| Compound | Space group | Case | Method | Remark | Result |
|---|---|---|---|---|---|
| gaseous SbCl2(NEtMe)⁺ | - | doublet, cation of: dichloro(ethylmethylamido)antimony | ωB97X-D3(BJ) | the ion is at best metastable | zero-point energy 3.052 eV |
| wurtzite GaN | - | gallium vacancy next to a cadmium atom occupying a gallium lattice site, spin-polarized, total moment 0 μB at charge state 0 and 1 μB at charge state -1, not the lowest-energy structure but a metastable one at charge state -1 | DD-r2SCAN | the same atoms are lower as another defect; a lower electronic state was found; such values missed their lab check | Franck–Condon shift d<sub>FC</sub> in charge state 0, from the geometry of charge state -1 1.02 eV; Huang–Rhys factor on the q = 0 potential energy surface, starting from the q = -1 structure 30; effective phonon energy ħΩ in charge state 0, along the 0/-1 configuration coordinate 31 meV; Franck–Condon shift d<sub>FC</sub> in charge state -1, from the geometry of charge state 0 1.01 eV; Huang–Rhys factor on the q = -1 potential energy surface, starting from the q = 0 structure 32; effective phonon energy ħΩ in charge state -1, along the 0/-1 configuration coordinate 29 meV |
| decomposition of Si<sub>2</sub>Cl<sub>6</sub>* to SiCl<sub>2</sub>SiCl<sub>3</sub>* + Cl* on Co/Si-terminated CoSi(100) preloaded with 1.9 (EtCp)/nm² | - | periodic surface cell of 1.56 square nanometres | RPBE//rev-vdW-DF2 | the reactant is unbound in this method, so this means little | reaction barrier measured from the adsorbed reactant 0.06 eV |
| In-Ga-Zn oxide (amorphous, 1:2:1 metal atomic ratio) | - | O atom (neighbours Ga at 1.80 Å (which has 4 O), In at 2.09 Å (5 O), In at 2.25 Å (6 O)), defect-free, melt-quenched sample 7, broadened by 1 eV, energy scale aligned to the experimental peak of ZnO | r2SCAN with half a core hole | not checked against measurements; a learned potential made the glass | O K-edge XANES peak height (absolute cross section, peak 1 of 3) 0.78 Mb; σ<sub>peak</sub> (O K-edge, 2nd of 3 peaks) 1.27 Mb; σ<sub>abs</sub> at the 3rd of 3 O K-edge peaks 0.40 Mb |
| (101) surface of α-cristobalite SiO<sub>2</sub> with 4.9 Q³ silanols/nm² | - | band of the skeletal bend at CH bonded to two C and Ir (mixed with the antisymmetric Ir-C stretch of CH bonded to two C and Ir; the 2nd highest in wavenumber of 4 such; 2 modes per cell) at the reacting site after the step O-H* + Ir(MeCp)(chd) → O-Ir(chd)* + MeCpH (chd = 1,3-cyclohexadiene), slab model with a cell area of 1.6 nm² | GGA-PBEsol | not checked against measurements; the product may have lower forms; less sure, as it couples to atoms that were held; rough, from few k-points | in-plane IR intensity per cell (x + y) 25 km/mol |
| Ni | #225 | A-type step on the (111) surface, Ni atom coordinated by 10 atoms within 2.94 Å, non-reconstructed (335) vicinal with single-height steps separating terraces of width 7.8 Å | GGA-PBEsol | - | outward relaxation perpendicular to the vicinal surface relative to the bulk-terminated position 0.06 Å; average bond length change relative to bulk 0.1 %; mean energy of the filled d states (E<sub>F</sub> set to zero) -1.86 eV; magnetic moment on the atom 0.66 Bohr magnetons |
| reaction ScCp3(g) + 63/5 Al(CH3)2Cl(g) → Al3Sc(s) + 33/10 AlCp(g) + 63/10 Al(CH3)Cl2(g) + 3/2 H2(g) + 87/5 CH3(g) | - | - | rev-vdW-DF2 | this method missed its lab check, putting depositions too far uphill | electronic energy of reaction 36.90 eV; ΔG at 200 °C with each gas at 1 bar 26.02 eV; ΔG at 300 °C with each gas at 1 bar 24.15 eV; ΔG at 400 °C with each gas at 1 bar 22.30 eV |
| Al substituting for W at the coincidence interface of tetragonal WSi2(110) with Ta-terminated WC-type TaN(0001) | - | most stable site, one solute atom per 0.71 nm², matched at 4:9 surface cells, rotated by 0.2°, TaN strained by 3.1% and 2.3% | r²SCAN | an idealized interface, with no sites tried inside the TaN | smallest Al-Si spacing around the Al solute 2.42 Å; smallest Al-Ta spacing around the Al solute 2.69 Å; smallest Al-W spacing around the Al solute 2.93 Å; atoms-in-molecules (AIM) charge of the Al solute atom 1.51 e; Voronoi volume of the Al solute 14.4 Å³ |
| [TiO(C<sub>2</sub>H<sub>4</sub>O<sub>2</sub>)(OH)<sub>2</sub>]2- (solvent: water) | - | distorted square pyramidal, singlet, ligand bound by 2 alcohol O; ligand, in any protonation state: ethylene glycol | B3LYP-D4/C-PCM with no outer waters | - | max. harmonic vib. freq. 3818 cm⁻¹ |
| a-Ga<sub>2</sub>O<sub>3</sub> | - | Ga atom (bonded to 4 O; 3.49 Å from the defect) at interstitial H (charge -1; as H on metal; nearest metals Ga at 1.5 Å, Ga at 2.6 Å, Ga at 3.4 Å, Ga at 3.4 Å and Ga at 3.5 Å) | r²SCAN | such values missed their lab check; a learned potential made the glass; usually not the lowest form at this charge | gallium-71 quadrupolar coupling C_Q -22.2 MHz; electric-field-gradient (EFG) asymmetry η 0.13 |
| aqueous cleavage of the Ge-H bond of GeH2(GeH3)-H (a cluster model of germanium) by HF with H3O⁺ | - | 3 extra explicit H2O, [preassociated etchant] = 1 M, direct route, no adduct | ωB97M-V/SMD//B3LYP-D4 | this method missed its lab check | electronic energy of the pre-reaction complex with respect to the separated reactants -21.5 kJ mol⁻¹; relative electronic energy of the saddle point, Ge-F formation, Ge-H rupture and 3 H transfers, referenced to the infinitely separated reactants 85.5 kJ mol⁻¹; electronic energy of the product complex relative to the isolated reactants -29.0 kJ mol⁻¹ |
| In-Zn-O in the amorphous phase (In:Zn at. ratio 2:1) | - | O atom (of a hydroxyl; neighbours Zn at 2.00 Å (which has 4 O), Zn at 2.08 Å (5 O), In at 2.30 Å (6 O); H at 0.976 Å; 0.98 Å from the defect) at interstitial H (charge -1; as a hydroxyl; nearest metals Zn at 2.4 Å, Zn at 2.5 Å, In at 2.7 Å, In at 2.8 Å and In at 3.0 Å) | LAK ΔSCF on r2SCAN geometries | a learned potential made the glass; metals trap two of the electrons, and in HSE06 such forms are almost never as stable as charge +1; includes a lasting rearrangement of the glass; without the cell's charged background, about 0.2 eV higher per unit of positive charge | O 1s XPS binding energy shift vs. the mean over O atoms in the defect-free film 1.29 eV |
| O-covered Pt(111) (0.25 ML, fcc sites, 2×2) | - | C atom (in C9H9O3Ru; bonded to 2 H, C and Ru; C-C 1.43 Å, C-Ru 2.18 Å) of the adsorbed product of the step Ru(dmbd)(CO)3 → C9H9O3Ru* + H* (Ru(dmbd)(CO)3 dissociates at a C-H bond of one of the diene's methyls; dmbd = 2,3-dimethylbutadiene), at a coverage of 0.94/nm² | PBEsol ΔSCF on r2SCAN+rVV10 geometries | not checked against measurements; the program warned about the relaxation's electronic state; the product may have lower forms | core-level C 1s binding-energy shift (relative to C bonded to 2 H, C and Ru in gaseous Ru(dmbd)(CO)3, after adding the adsorbate-free surface's work function) -0.21 eV |
| diamond cubic Si | #227 | lithium interstitial next to a substitutional zinc atom, 0 charge state, S = 1/2, symmetry close to C1 | r2SCAN on HSE06 geometries | probably depends on the cell's size | sum of Li atomic spin populations 0.01 electrons; sum of Si atomic spin populations 0.92 electrons; sum of Zn atomic spin populations 0.07 electrons |
| VN | #187 | vacancy-mediated bismuth diffusion, occupying the V lattice site, associated with a missing V atom | RPBE on r2SCAN geometries | not checked against measurements; a structure wasn't relaxed in its final electronic state; activation energies built on it missed their lab check | migration barrier within the (001) plane 2.92 eV; upper bound on the migration barrier for three-dimensional diffusion 3.04 eV; E<sub>saddle</sub>,max (solute hops) − E<sub>min</sub> (solute–vacancy pair) 1.52 eV |
| rock-salt MgO with 2 Nb for Mg and 6 Li for Mg in 16 formula units | - | lowest arrangement found, stress-free, space group Fmmm, pseudocubic axes a ≤ b ≤ c | DFT-LDA | not checked against measurements | unit-cell edge length a 4.099 Å; lattice parameter b 4.193 Å; c-axis length 4.193 Å; V<sub>cell</sub>/Z 18.02 Å³; largest departure of a unit-cell angle from 90° 0.3 degrees |